[rev-vdW-DF2] surface-bound atomic hydrogen on copper (111), 2.0 H atoms/nm², most stable site: largest displacement of a host atom = 0.05 Å, strain energy of the host lattice = 0.02 eV
[rev-vdW-DF2] subsurface interstitial H under the Al-terminated γ-TiAl(110) surface, indices of the four-atom cell, 1.5 H atoms/nm², most stable site 2.15 to 4.3 Å deep: largest displacement of a host atom = 0.11 Å, strain energy of the host lattice = 0.09 eV
[rev-vdW-DF2] transition-state structure for N diffusing into the Ru(101̄0) slab, 1.4 N atoms/nm², between its most stable site on the surface and that up to 2.15 Å deep: largest displacement of a host atom = 0.94 Å, strain energy of the host lattice = 1.91 eV
[rev-vdW-DF2] subsurface interstitial O under the Al-terminated Al3Ta(110) surface, 1.4 O atoms/nm², most stable site 2.15 to 4.3 Å deep: largest displacement of a host atom = 0.21 Å, strain energy of the host lattice = 0.54 eV
[rev-vdW-DF2] transition-state structure for H diffusing into the Pt(111) slab, 2.1 H atoms/nm², between its most stable site on the surface and that up to 2.15 Å deep: largest displacement of a host atom = 0.25 Å, strain energy of the host lattice = 0.19 eV
[rev-vdW-DF2] transition-state structure for H diffusing into the Rh(110) slab, 1.6 H atoms/nm², between its most stable site on the surface and that up to 2.15 Å deep: largest displacement of a host atom = 0.19 Å, strain energy of the host lattice = 0.32 eV
[rev-vdW-DF2] atomic H on the Pd(111) surface, 1.7 H atoms/nm², most stable site: largest displacement of a host atom = 0.05 Å, strain energy of the host lattice = 0.02 eV
[rev-vdW-DF2] O at a subsurface interstitial site of Si-terminated NbSi₂(101̄2), the most weakly bound atom of an adsorbed layer of 4.9 O atoms/nm² (5 per cell), with the others left on the surface, most stable site up to 2.15 Å deep: largest displacement of a host atom (in the cell, from all its O atoms together) = 0.92 Å, strain energy of the host lattice (in the cell, from all its O atoms together) = 2.43 eV
[rev-vdW-DF2] the transition state for diffusion of C into the Si-terminated tetragonal WSi2(112) surface, 1.2 C atoms/nm², between its most stable site up to 2.15 Å deep and that 2.15 to 4.3 Å deep (remark: the saddle leads to a state with a displaced host atom): largest displacement of a host atom = 0.83 Å, strain energy of the host lattice = 1.99 eV
[rev-vdW-DF2] subsurface B_i in CuAl₂(001) (θ phase, Al termination), 1.4 B atoms/nm², most stable site up to 2.15 Å deep: largest displacement of a host atom = 1.04 Å, strain energy of the host lattice = 0.72 eV
[rev-vdW-DF2] transition-state structure for O diffusing into Al₃Ti(110) (Al termination), the most weakly bound atom of an adsorbed layer of 5.7 O atoms/nm² (4 per cell), with the others left on the surface, between its most stable site on the surface and that up to 2.15 Å deep (remark: the saddle leads to a state with another adatom moved): largest displacement of a host atom (in the cell, from all its O atoms together) = 0.60 Å, strain energy of the host lattice (in the cell, from all its O atoms together) = 1.25 eV
[rev-vdW-DF2] H at a subsurface interstitial site of Si-terminated C54-TiSi₂(111), axes a < b < c, the most weakly bound atom of an adsorbed layer of 10.3 H atoms/nm² (7 per cell), with the others left on the surface, most stable site 2.15 to 4.3 Å deep (remark: the clean surface is partly reconstructed; the layer reconstructs the surface, and other reconstructions may be lower): largest displacement of a host atom (in the cell, from all its H atoms together) = 1.15 Å, strain energy of the host lattice (in the cell, from all its H atoms together) = 1.43 eV
[rev-vdW-DF2] O at a subsurface interstitial site of Si-terminated CoSi₂(111), 2.0 O atoms/nm², most stable site up to 2.58 Å deep: largest displacement of a host atom = 0.67 Å, strain energy of the host lattice = 1.77 eV
[rev-vdW-DF2] the transition state for diffusion of H into the Co/Si-terminated CoSi(100) surface, the most weakly bound atom of an adsorbed layer of 10.3 H atoms/nm² (8 per cell), with the others left on the surface, between its most stable site on the surface and that up to 2.15 Å deep: largest displacement of a host atom (in the cell, from all its H atoms together) = 0.14 Å, strain energy of the host lattice (in the cell, from all its H atoms together) = 0.42 eV
[rev-vdW-DF2] TS for C penetration into the Ni/Si-terminated NiSi(111) surface, axes b < a < c, 1.3 C atoms/nm², between its most stable site up to 2.15 Å deep and that 2.15 to 4.3 Å deep: largest displacement of a host atom = 1.10 Å, strain energy of the host lattice = 1.71 eV
[rev-vdW-DF2] transition-state structure for N diffusing into the Mo(110) slab, the most weakly bound atom of an adsorbed layer of 10.7 N atoms/nm² (6 per cell), with the others left on the surface, between its most stable site up to 2.15 Å deep and that 2.15 to 4.3 Å deep: largest displacement of a host atom (in the cell, from all its N atoms together) = 0.43 Å, strain energy of the host lattice (in the cell, from all its N atoms together) = 2.66 eV